DFT results

We ran HSE06 on the strontium tantalum niobium oxide Sr2TaNbO7 in Cm, No. 8 and found that its atomic volume is 18 Å^3/atom.

When Zn3Cd intermetallic in Pm-3m, No. 221 is calculated with MACE-MPA-0 (machine-learned potential), the heat of formation is 0.1 eV per atom.

We ran HSE06 on HgTe in P3221 and found that its unit-cell edge length a is 4.724 Å, its c is 10.34 Å, its ρ is 8.180 g cm⁻³, its mean distance to the closest neighbouring atom is 2.695 Å, its shortest bond length from Hg to its first coordination sphere is 2.695 Å and its maximum first-shell bond length around mercury is 2.695 Å. As measured, HgTe (F-43m) has a density of 8.2 g/cm³ (300 K).

We ran HSE06 on the rubidium tin bromide RbSnBr3 in R-3c, No. 167 and found that its computed bandgap energy is 1.5 eV.